Simulation summary

Formula; Space group; Case; Theory; Remark; Result
one Mo atom on a suspended graphene membrane with two adjacent carbon atoms missing; -; at the top of the penetration barrier; r2SCAN+rVV10; -; "distance from the sheet's mid-plane 0.15 Å; Bader charge of Mo 1.54 e; Hirshfeld moment of Mo 1.72 μB; net spin moment 2 μB; shortest Mo-C distance 1.92 Å; deformation energy of the sheet 3.25 eV"
amorphous sp²-bonded BN; -; one Kr atom, at one cell's bottleneck, in a ring of 7 B and 7 N atoms, centred 1.55 Å from the nearest atom of the undisturbed glass, closest contact Kr to B 2.43 Å; r2SCAN+rVV10; "the glass is a bond-switching model; bonds of the glass change"; "length of the hop over the barrier 5.0 Å; largest net move of an atom of the glass in the hop over the barrier 0.8 Å; barrier of that single hop from its shallower side (at coarser settings) 0.84 eV; barrier of that single hop from its deeper side (at coarser settings) 4.66 eV"
CCCCC on Si-terminated tetragonal MoSi2(112); -; -; rev-vdW-DF2; "this method missed its lab check; the surface itself rearranges"; formation energy (against CH4(g) and H2(g)) 8.41 eV
gas-phase reaction NHNH → NHN + H; -; -; a collision-limit estimate on r2SCAN-D4//PBE0-D3(BJ) with Lindemann falloff; not checked against measurements; log10 of an upper bound on the rate constant in s⁻¹ (300 °C, in 100 Pa of N2) -11.8
polar orthorhombic (Pca21) ZrO2 with Cr on 6.25% of the cation sites and compensating vacancies on 1.56% of the O sites; -; stress-free, one quasi-random Zr30Cr2O63 cell, uniform polarization reversal with the polar and spacer layers swapping roles; HSE06 on r2SCAN+rVV10 geometries; -; theoretical band gap (at the transition state) 3.71 eV
InGaZnO4; P2/m; Ag on Ga's site, with its cations ordered, net spin 1 μB at charge +1 and 0 μB at charge 0; r2SCAN; "one charge would lose its carrier to a band; depends on the cell's size"; "mass-weighted displacement ΔQ between the charge states (+1/0) 0.55 amu^½ Å; largest displacement of an atom between the charge states (+1/0) 0.03 Å"
single Cu adatom on the Ta(110) surface alloy with 25 at.% Ni in the outermost layer; -; -; transition-state theory on RPBE with PBEsol's prefactor; "not checked against measurements; the added element's arrangement is assumed; the prefactor is assumed, and may be tenfold off"; "rate per path of exchange with a surface atom (25 °C) 9.2 s⁻¹; rate per path of exchange with a surface atom (100 °C) 1900 s⁻¹; rate per path of exchange with a surface atom (250 °C) 780000 s⁻¹; rate per path of exchange with a surface atom (400 °C) 2.2e+07 s⁻¹"
OH adsorbed on Si0.5Ge0.5(100), with OH on each dimer's Si and H on its Ge, on alternate sides of the row; -; adsorbed without dissociation, 0.82/nm²; ωB97M-V//r2SCAN+rVV10; "not checked against measurements; one random arrangement of the alloy; a bond of the surface opens"; adsorption energy (negative if bound) -3.12 eV
Ta-substituted 2H-WSe2 (P63/mmc, 3.12% of W replaced, N_Ta = 5.0×10²⁰ cm⁻³); -; ordered uncharged dopants in a bulk layered crystal, r2SCAN+rVV10-optimized lattice of the undoped material, spin-orbit effects ignored; LAK on r2SCAN+rVV10 geometries; not checked against measurements; number of free holes per dopant 1
clean Mo(110); -; "surface Mo atom (bonded to 10 Mo, and to O and C of the adsorbate; 0.1 Å above the adsorbate-free surface's top heavy atom; one of 3 alike) beside intact adsorbed Mo(CO)6, surface coverage 0.89 nm⁻²"; PBEsol ΔSCF on r2SCAN+rVV10 geometries; "its lab check passed, but had no case like this; partly dissociated, with a bond stretched by over 18%"; "core-level Mo 3d5/2 binding energy (from the Fermi level, calibrated to one measured line) 227.94 eV; core-level Mo 3d5/2 binding-energy shift (relative to the substrate's own line) 0.04 eV"
aminated m-HfO2(001) with 3.8 bridging NH2/nm² and 3.8 bridging OH/nm²; -; "N atom (bonded to 2 H and C, and to Hf of the surface; donating an H bond to O) of intact adsorbed aniline, surface coverage 0.95 nm⁻²"; HSE06 ΔSCF on r2SCAN+rVV10 geometries; "not checked against measurements; the surface is metastable, as it has a lower form"; core-level N 1s binding-energy shift (relative to N bonded to 2 H and C in gaseous aniline) -0.79 eV
a single Ru adatom on Pd(111); -; -; transition-state theory on RPBE with PBEsol's prefactor; "the same calculation in r2SCAN+rVV10 missed its lab check on barriers; the slab's magnetism may be an artefact; only a scale, as the barrier is under 3 kT"; "rate per path of hopping in the easiest direction (250 °C) 2.1e+11 s⁻¹; rate per path of hopping in the easiest direction (400 °C) 3.7e+11 s⁻¹"
Cl/Si(100)-(2×1) (1 ML, one Cl per dimer atom); -; "Cl atom (in CH3AlCl; bonded to Al) of reacted AlMe2Cl (split into CH3AlCl2 (with Cl from the slab, with no bond to the surface) and CH3 (on Si)), surface coverage 0.85 nm⁻²"; HSE06 ΔSCF on r2SCAN+rVV10 geometries; "not checked against measurements; other products may be lower"; core-level Cl 2p3/2 binding-energy shift (relative to Cl bonded to Al in gaseous AlMe2Cl) -0.61 eV
P substituting for Ir at the metastable form of the coincidence interface of IrAl(110) with O-terminated α-quartz SiO2(0001); -; one solute atom per 1.27 nm², matched at 10:6 surface cells, rotated by 0°, SiO2 strained by 1.4% and -0.6%; RPBE; "the same calculation in r2SCAN missed its lab check; an idealized interface, with no sites tried inside the SiO2; the partner has distorted; the clean interface may be only metastable; the conductor would break within itself first; the fracture surfaces are metastable; the bare oxygen-rich face may have a lower form"; Rice-Wang change in the work of separation per solute atom (negative if embrittling) (solute on the IrAl fracture surface) 0.23 eV
clean Cu(111); -; "reaction BuNH2 → C4H10N* + H* (by C-H scission; BuNH2 = butylamine), surface cell area 0.88 nm², p = 10 Pa"; transition-state theory on optB88-vdW//r2SCAN+rVV10; "r2SCAN+rVV10 missed its lab check on sticking probabilities; assumes that the H is carried off; the product is barely a minimum"; "log10 of the net rate per site in s⁻¹, ignoring competing reactions (150 °C) -1.1; log10 of the net rate per site in s⁻¹, ignoring competing reactions (250 °C) -0.8; log10 of the net rate per site in s⁻¹, ignoring competing reactions (350 °C) -0.6; log10 of the net rate per site in s⁻¹, ignoring competing reactions (450 °C) -0.5"
amorphous Si3N4 with surface densities of 4.3 NH2 and 4.3 NH per nm²; -; "reaction N-H* + HfCl4 → N-HfCl3* + HCl at a full inhibitor layer of benzotriazole (bound by benzotriazole + NH2* → C6H4N3* + NH3; 3.4 per nm²), less one molecule per cell,, surface cell area 1.16 nm², p = 10 Pa"; transition-state theory on rev-vdW-DF2//r2SCAN+rVV10; "not checked against measurements; from a constrained structure, not a true saddle; its edge-sharing tetrahedra may be unusually reactive; one patch of a glass that a learned potential made; the slab has a lower form; with estimated vibrations"; log10 of the rate constant of the reaction from the adsorbed state in s⁻¹ (250 °C) 1.8
a-WO3 with 4.1 OH/nm² (W native oxide model); -; reaction pyridine → C5H4N* + H* (by C-H scission), cell footprint 1.46 nm²; r2SCAN+rVV10; "this method missed its lab check on barriers; a lower path may exist; one patch of a glass that a learned potential made"; "activation barrier (from the adsorbed state) 2.72 eV; transition-state energy (relative to the separated reactants) 1.50 eV"
single gas-phase pair of neutral Cr and Sr atoms; -; lowest state found, referenced to the free atoms; scalar-relativistic LDA; not checked against measurements; "interaction energy (2 Å apart) 1.277 eV; interaction energy (2.2 Å apart) 0.574 eV; interaction energy (2.4 Å apart) 0.023 eV; interaction energy (2.6 Å apart) -0.494 eV; interaction energy (2.8 Å apart) -0.758 eV"
amorphous InGaZnO_x (In/Ga/Zn molar ratio 2/1/2); -; "O atom (of a hydroxyl; neighbours Zn at 1.94 Å (which has 4 O), Ga at 2.14 Å (5 O), In at 2.25 Å (4 O); H at 1.001 Å; 1.0 Å from the defect) at interstitial H (charge -1; as a hydroxyl; nearest metals Zn at 2.4 Å, Ga at 2.5 Å, Ga at 2.6 Å, In at 2.8 Å and Ga at 2.8 Å)"; LAK on r2SCAN geometries; "such values missed their lab check; a learned potential made the glass; the structure isn't a minimum in HSE06; it may ionize in a larger cell; metals trap two of the electrons, and in HSE06 such forms are almost never as stable as charge +1; includes a lasting rearrangement of the glass"; "quadrupole coupling C_Q of ¹⁷O -4.11 MHz; field-gradient asymmetry η 0.31"
Pd2As; No. 36; geometry optimized at the r²SCAN level, axis convention a < c < b; r2SCAN; -; "ballistic conductance per area (across the (001) plane) 0.287 ×10¹⁵ S/m²; ballistic conductance per area (across the (100) plane) 0.302 ×10¹⁵ S/m²; ballistic conductance per area (across the (010) plane) 0.293 ×10¹⁵ S/m²; ballistic conductance per area (across the (110) plane) 0.300 ×10¹⁵ S/m²; ballistic conductance per area (across the (101) plane) 0.298 ×10¹⁵ S/m²; ballistic conductance per area (across the (011) plane) 0.295 ×10¹⁵ S/m²"
quartz (SiO2); No. 154; V(O)-P(Si) complex, charge 0, spin 1/2, about C1 symmetry, nucleus: O with 1 Si at 1.62 Å and 1 P at 1.64 Å, 4.11 Å from the atom with the most spin; HSE06; -; "principal ¹⁷O hyperfine value (smallest in size) -74.5 MHz; principal ¹⁷O hyperfine value (middle in size) -76.1 MHz; principal ¹⁷O hyperfine value (largest in size) -122 MHz; core-polarization part of the isotropic ¹⁷O hyperfine coupling 11.0 MHz"
aq. reaction yielding SiH3(NH2) + P(O)(OH)2(OSiH(OH)2) from H3PO4 + SiH(OH)2(NHSiH3); -; pure water as a continuum only, non-dissociated solutes at 1 mol/L; ωB97M-V/C-PCM//B3LYP-D4; checked against only a few measurements; Gibbs energy of reaction at 25 °C -35.9 kJ/mol
amorphous Ga-Zn mixed oxide with a molar Ga-to-Zn ratio of 1:1; -; "Ga atom (bonded to 4 O; 3.05 Å from the defect) at an O vacancy holding two H (charge 0; as two H on metals; the missing O was bonded to 2 Ga and 2 Zn; nearest metals Ga at 1.9 Å, Zn at 2.3 Å, Zn at 2.7 Å, Zn at 3.0 Å and Ga at 3.0 Å)"; HSE06 on r2SCAN geometries; "such values missed their lab check; a learned potential made the glass"; quadrupole coupling C_Q of ⁷¹Ga -26.8 MHz
OH-terminated amorphous Al2O3 (7.2 OH nm⁻²); -; reaction SiMe3Cl → SiMe3* + Cl* (SiMe3Cl = chlorotrimethylsilane), cell footprint 1.11 nm²; rev-vdW-DF2//r2SCAN+rVV10; "not checked against measurements; one patch of a glass that a learned potential made; the slab has a lower form"; reaction energy (from the separated reactants to the adsorbed products) -0.33 eV
Al adatom on free-standing monolayer 2H-MoSe2; -; -; HSE06; "depends on the cell's size; such values missed their lab check"; "transition level above valence band (+1/0) 1.38 eV; transition level below conduction band (+1/0) 0.60 eV; transition level relative to the vacuum level (+1/0) -4.34 eV"
clean W(110); -; "surface W atom (bonded to 10 W, and to Cl and B of the adsorbate; 0.1 Å above the adsorbate-free surface's top heavy atom; one of 3 alike) beside intact adsorbed BCl3, surface coverage 0.88 nm⁻²"; PBEsol ΔSCF on r2SCAN+rVV10 geometries; "its lab check passed, but had no case like this; at best metastable, as a reacted form is lower"; "core-level W 4f7/2 binding energy (from the Fermi level, calibrated to one measured line) 31.38 eV; core-level W 4f7/2 binding-energy shift (relative to the substrate's own line) -0.01 eV"
amorphous InGaZnO_x (In/Ga/Zn molar ratio 3/1/1); -; "In atom (bonded to 4 O; to 5 O without the defect; 2.64 Å from the defect) at an O vacancy (charge 0; the missing O was bonded to 2 In and 1 Ga; nearest metals Ga at 1.6 Å, In at 1.9 Å, In at 2.6 Å, In at 3.5 Å and In at 3.7 Å)"; r2SCAN; "not checked against measurements; a learned potential made the glass; it may ionize in a larger cell; with the core hole its sign may differ"; "initial-state In 1s binding-energy shift (relative to its element's mean in the defect-free film) 0.70 eV; initial-state In 1s binding-energy shift (relative to the same atom without the defect) 0.24 eV"
gas-phase reaction cyclo[CH2CH2CH2CH2CH2] → cyclo[CH2CH2CH2CH2CH] + H; -; -; a collision-limit estimate on CCSD(T)//PBE0-D3(BJ) with Lindemann falloff; not checked against measurements; log10 of an upper bound on the rate constant in s⁻¹ (300 °C, in 100 Pa of N2) -18.7
gaseous GaH(NH3); -; name: amminehydridogallium; ωB97M-V without VV10//ωB97X-D3(BJ); not checked against measurements; mean static electronic polarizability 8.82 Å³
formation of Al(CH3CH(CH2)CH3)* and Me-amd* from the adsorbed Al(CH3CH(CH2)CH3)(Me-amd) complex on aluminum/rhodium-terminated RhAl(110); -; Me-amd: N,N'-dimethylacetamidinate; r2SCAN+rVV10//rev-vdW-DF2; "the same calculation in rev-vdW-DF2 missed its lab check; DFT didn't follow the whole path"; activation barrier from the adsorbed reactant 0.49 eV
wurtzite AlN co-doped with Zn (16.7% of cation sites) and Ti (16.7% of cation sites); -; (0001) film, equibiaxial strain +1%, one SQS realization, cell contents Al32Zn8Ti8N48; r2SCAN+rVV10; -; "mean Born effective charge of N (perpendicular to c) -2.68 e; mean Born effective charge of N (along c) -2.87 e"
gaseous CrOF4; -; name: tetrafluorooxochromium; ωB97M-V//ωB97X-D3(BJ); -; "Cr 3d share of the extra electron's orbital in the relaxed anion 65 %; F 2p share of the extra electron's orbital in the relaxed anion 28 %; share of the extra electron's orbital in the relaxed anion that lies outside the free atoms' occupied shells 7 %; root-mean-square radius of the extra electron's orbital in the relaxed anion 1.1 Å"